Computed values

intermetallic Ta4Pd (Fmmm)
functional: HISS
computed band gap: 0.00 eV

MgHgO2 (magnesium mercury oxide) (R-3m)
functional: DFT-PBEsol
remark: doubtful
mean electron effective mass: 0.42 electron masses

NaIrS2 (R-3m)
functional: LC-ωPBE
volume: 17.3 Å³ per atom

Ga2Se2S (Cm)
functional: rev-vdW-DF2
computed band gap: 0.88 eV

CaZn3S2Se2 (R3m)
functional: DFT-PBEsol
formation energy: -0.92 eV per atom

In3AlN2As2 (Cm)
functional: DFT (r2SCAN)
volume: 21.5 Å³ per atom

LuTa2Ge2 (lutetium tantalum germanide) (I4/mmm)
functional: DFT-PBEsol
computed band gap: 0.00 eV

Li4SSe (P4/mmm)
functional: DFT (LDA)
computed smallest direct gap: 2.872 eV

Hf4CO3 (P4/mmm)
functional: DFT (LDA)
formation energy: -2.28 eV per atom

YScAu2Ge2 (yttrium scandium gold germanide) (P3m1), -0.8% biaxial strain in the (0001) plane
functional: DFT-PBEsol
computed band gap: 0.00 eV

V4N3 (vanadium nitride) (I4/mmm)
functional: PET-OMat-S (machine-learned potential)
formation energy: -1.04 eV per atom

Cd2Hg2SSeTe2 (Amm2)
functional: mBEEF
remark: doubtful: the gap is so narrow that the bands may be crossed or inverted
computed band gap: 0.14 eV

LaHf2NbO8 (lanthanum hafnium niobium oxide) (I-4)
functional: TPSSh
computed band gap: 4.62 eV

ScZrO (scandium zirconium oxide) (P4/nmm)
functional: DFT-PBEsol
remark: without LO-TO splitting
highest zone-center phonon frequency: 439 cm⁻¹

intermetallic Al2ScPd2 (C2/m), on the lattice of Mg2ScPd2
functional: WC
computed band gap: 0.00 eV

Cd2Hg3Zn3Se8 (P3m1)
functional: Stillinger-Weber (force field)
volume: 25.8 Å³ per atom

AlInO2 (aluminum indium oxide) (I4mm)
functional: hybrid DFT (HSE06)
density: 4.817 g/cm³
mean distance to the nearest neighbour: 1.979 Å
mean distance from In to its 4 nearest neighbours: 2.219 Å
mean distance from Al to its 4 nearest neighbours: 1.899 Å

Cs2KCuF6 (cesium potassium copper fluoride) (Fm-3m)
functional: PBEsol+U+SOC
largest spin moment on one atom: 1.167 μB
largest orbital moment on one atom, in size: 0.110 μB

RhPTe (P2_13)
functional: LAK
hole mass (harmonic mean over directions): 0.298 m_e

Fr3CsPt2H4 (Amm2), +1.5% biaxial strain in the (100) plane
functional: HISS
computed smallest direct gap: 2.270 eV
energy relative to the unstrained cell: 1.181 meV/atom
mean in-plane stress, positive in tension: 0.437 GPa

Ni2Se (nickel selenide) (Cmcm)
functional: r2SCAN+rVV10
remark: without LO-TO splitting
highest zone-center phonon frequency: 305 cm⁻¹

Be2Zn3Se4Te (R3m), -1% biaxial strain in the (11-20) plane
functional: hybrid DFT (HSE06)
strain normal to the (11-20) plane: 0.682 %

RbCsMgBrCl3 (I4mm)
functional: DD-r2SCANH
computed band gap: 7.86 eV

KTiF5 (potassium titanium fluoride) (Immm), on the lattice of KZrF5
functional: r2SCAN+D3(BJ)-ATM
remark: without LO-TO splitting
highest zone-center phonon frequency: 649 cm⁻¹

LaBiAl2O6 (Imm2), -1.5% uniaxial strain along [100]
functional: AM05
computed smallest direct gap: 3.568 eV

intermetallic Ti3Zn2Ga (P4/mmm)
functional: HISS
remark: without LO-TO splitting
highest zone-center phonon frequency: 257 cm⁻¹

CeCuOSe (P4/nmm)
functional: DFT (r2SCAN)
volume: 17.6 Å³ per atom

intermetallic SrCo3Al2 (P6/mmm)
functional: hybrid DFT (HSE06)
remark: doubtful
volume: 17.8 Å³ per atom

intermetallic Sr2Au (Fm-3m), on the lattice of Sr2Ir
functional: DFT (r2SCAN)
density of states within about 0.2 eV of the Fermi level: 1.002 states/eV per atom
mean Fermi velocity: 3.987 10⁵ m/s

NbCoPtSi2 (niobium cobalt platinum silicide) (I-4m2)
functional: DFT (r2SCAN)
formation energy: -0.49 eV per atom

GaAl2N2As (P2_1)
functional: DFT-PBEsol
remark: without LO-TO splitting
highest zone-center phonon frequency: 661 cm⁻¹

GaAl2PAs2 (I-4m2), +2% uniaxial strain along [001]
functional: DFT (r2SCAN)
computed smallest direct gap: 1.835 eV